Crystal  Symmetry  Method  Volume [Å³ per atom]
tetragonal TiSiSb  P4/nmm  mBEEF  18